Al₄NiRu₂Mn (No. 65)
functional: DFT-PBEsol
ΔHf: -0.55 eV/atom

ZnCdMg₂Te₄ (No. 6)
functional: DFT-PBEsol
remark: doubtful: it includes the strain energy of another functional's geometry
ΔHf: -0.58 eV/atom

PtMo (No. 164)
functional: optB88-vdW
remark: doubtful: it includes the strain energy of another functional's geometry
ΔHf: 0.08 eV/atom

Ge₇Si₃ (No. 160)
functional: DFT-PBEsol
remark: doubtful: it includes the strain energy of another functional's geometry
ΔHf: 0.02 eV/atom

Ga₄PAsSb₂ (No. 82)
functional: PBEsol+D3(BJ)
remark: doubtful: it includes the strain energy of another functional's geometry
ΔHf: -0.17 eV/atom

MoWO₄ (No. 187)
functional: DFT-PBE
remark: doubtful: it includes the strain energy of another functional's geometry
ΔHf: -1.89 eV/atom

Al₂SbAs (No. 160)
functional: PET-OMat-S (machine-learned potential)
ΔHf: -0.28 eV/atom

Ga6PAs5 (Cm)
functional: DFT (LDA)
remark: doubtful: it includes the strain energy of another functional's geometry
ΔHf: -0.34 eV/atom

Ta₂Te (No. 129)
functional: rev-vdW-DF2
ΔHf: -0.20 eV/atom

ScAs (No. 194), starting model isostructural with NiAs
functional: DFT-PBE
remark: doubtful: it includes the strain energy of another functional's geometry
ΔHf: -1.29 eV/atom
measured: ScAs (NaCl structure, Fm-3m): formation enthalpy -1.41 eV/atom

SnCdO₂ (No. 160)
functional: DFT-PBE
ΔHf: -0.99 eV/atom

Sc₄Y₃N₇ (No. 166), R3̄m atomic arrangement with 29% mixed pairs
functional: DFT-PBE
ΔHf: -1.79 eV/atom

Ti₃ZrS₈ (No. 21)
functional: SevenNet-l3i5 (machine-learned potential)
ΔHf: -1.21 eV/atom

Zn₂CdMg₃S₆ (No. 156)
functional: DFT-PBEsol
ΔHf: -1.09 eV/atom

Cd₅Se₂Te₃ (No. 119)
functional: DFT (LDA)
ΔHf: -0.42 eV/atom

NiCoGeSi (No. 4)
functional: DFT-PBE
ΔHf: -0.32 eV/atom

SnNbSr₂O₆ (No. 123)
functional: DFT-PBE
remark: doubtful: it includes the strain energy of another functional's geometry
ΔHf: -2.36 eV/atom

GaAlN₂ (No. 51)
functional: SevenNet-l3i5 (machine-learned potential)
remark: doubtful: it includes the strain energy of another functional's geometry
ΔHf: -0.51 eV/atom

PbGeSe₂Te, atomically thin sheet
functional: DFT (LDA)
remark: doubtful: it includes the strain energy of another functional's geometry
ΔHf: -0.02 eV/atom

ZrSiC₂ (No. 160)
functional: WC
ΔHf: 0.01 eV/atom

AlPtNb₆ (No. 200)
functional: PET-OMat-S (machine-learned potential)
ΔHf: -0.31 eV/atom

Ag₂Ba₂CS (No. 187)
functional: DFT-PBEsol
ΔHf: -0.11 eV/atom

PbHfSr₂O₆ (No. 87)
functional: DFT (LDA)
ΔHf: -2.86 eV/atom

SnBi₂PbO₆ (No. 146)
functional: DFT (r2SCAN)
remark: doubtful: it includes the strain energy of another functional's geometry
ΔHf: -1.43 eV/atom

Ta2WCo9 (R3m)
functional: DFT (r2SCAN)
remark: doubtful: it includes the strain energy of another functional's geometry
ΔHf: -0.02 eV/atom

Sc2O3 (R-3c)
functional: PBE+D2
remark: doubtful: it includes the strain energy of another functional's geometry
ΔHf: -3.55 eV/atom
measured: Sc2O3 (Ia-3): formation enthalpy -1908 kJ/mol

WNiO₃F₂ (No. 63)
functional: PBE+U
ΔHf: -2.20 eV/atom

HgSnSe₂ (No. 8)
functional: DFT (LDA)
remark: doubtful: it includes the strain energy of another functional's geometry
ΔHf: -0.23 eV/atom

GeO (No. 36)
functional: DFT (LDA)
remark: doubtful: it includes the strain energy of another functional's geometry
ΔHf: -1.15 eV/atom
measured: GeO (phase not stated): formation enthalpy -261.9 kJ/mol, or -1.357 eV/atom (298.15 K, brown form)

Cu₄PtRuCo₂ (No. 99)
functional: DFT (LDA)
remark: doubtful: it includes the strain energy of another functional's geometry
ΔHf: 0.12 eV/atom

AlSc₆YN₈ (No. 12)
functional: DFT (LDA)
remark: doubtful: it includes the strain energy of another functional's geometry
ΔHf: -2.18 eV/atom

CrTaC₂ (No. 166)
functional: DFT-PBEsol
ΔHf: -0.24 eV/atom